DFT results

gaseous TaCl4Br⁻, doublet, anion of: bromotetrachlorotantalum / ωB97X-D3(BJ) / highest Cl Hirshfeld spin population 0.07 / Hirshfeld spin on Br 0.06
gaseous GeCl2(PMe3)⁻, doublet, anion of: dichloro(trimethylphosphine)germanium / ωB97X-D3(BJ) / highest Cl Hirshfeld spin population 0.06 / sum of Hirshfeld atomic spin populations over the PMe3 ligand 0.15
gaseous PCl2(NEtMe)⁻, doublet, anion of: dichloro(ethylmethylamino)phosphine / ωB97X-D3(BJ) / highest Cl Hirshfeld spin population 0.08 / sum of Hirshfeld atomic spin populations over the ethylmethylamido ligand 0.15
gaseous HfCl4(CO)⁺, doublet, cation of: carbonyltetrachlorohafnium / ωB97X-D3(BJ) / highest Cl Hirshfeld spin population 0.51 / Hirshfeld spin population on the carbonyl ligand 0.00
gaseous YCl3(NH3)⁺, doublet, cation of: amminetrichloroyttrium / ωB97X-D3(BJ) / highest Cl Hirshfeld spin population 0.50 / ammine ligand spin population (Hirshfeld) 0.00
gaseous AlCl2(StBu)⁻, doublet, anion of: (tert-butanethiolato)dichloroaluminium / ωB97X-D3(BJ) / highest Cl Hirshfeld spin population 0.08 / Hirshfeld spin population on the tert-butanethiolato ligand 0.14
gaseous RuCl3(NH2)⁺, doublet, cation of: amidotrichlororuthenium / ωB97X-D3(BJ) / highest Cl Hirshfeld spin population 0.15 / Hirshfeld spin density on the amido ligand 0.11
gaseous SnCl3(acac)⁻, doublet, anion of: (acetylacetonato)trichlorotin / ωB97X-D3(BJ) / highest Cl Hirshfeld spin population 0.17 / Hirshfeld spin population on the acetylacetonato ligand 0.06
gaseous SiCl4(NHMe2)⁻, doublet, anion of: tetrachloro(dimethylamine)silicon / ωB97X-D3(BJ) / highest Cl Hirshfeld spin population 0.15 / Hirshfeld spin population on the dimethylamine ligand 0.11
gaseous GeCl3(OEt)⁺, doublet, cation of: trichloro(ethoxy)germane / ωB97X-D3(BJ) (remark: the ion is at best metastable) / highest Cl Hirshfeld spin population 0.01 / Hirshfeld (stockholder) spin population on the OCH₂CH₃ ligand 0.97
gaseous GaCl2(OSiH3)⁻, doublet, anion of: dichloro(siloxo)gallium / ωB97X-D3(BJ) / highest Cl Hirshfeld spin population 0.11 / Hirshfeld spin population on the siloxo ligand 0.08
gaseous MoCl4Br, name: bromotetrachloromolybdenum / ωB97X-D3(BJ) / highest Cl Hirshfeld spin population 0.07 / Hirshfeld spin on Br 0.04
gaseous TaCl5(NMe3)⁻, doublet, anion of: pentachloro(trimethylamine)tantalum / ωB97X-D3(BJ) / highest Cl Hirshfeld spin population 0.07 / Hirshfeld spin population on the trimethylamine ligand 0.03
gaseous ZrCl4(NH3)⁺, doublet, cation of: amminetetrachlorozirconium / ωB97X-D3(BJ) / highest Cl Hirshfeld spin population 0.52 / ammine ligand spin population (Hirshfeld) 0.00
gaseous SnCl2(PMe3)⁻, doublet, anion of: dichloro(trimethylphosphine)tin / ωB97X-D3(BJ) / highest Cl Hirshfeld spin population 0.05 / sum of Hirshfeld atomic spin populations over the PMe3 ligand 0.12
gaseous ZrCl3(OSiH3)⁺, doublet, cation of: trichloro(siloxo)zirconium / ωB97X-D3(BJ) / highest Cl Hirshfeld spin population 0.50 / Hirshfeld spin population on the siloxo ligand 0.00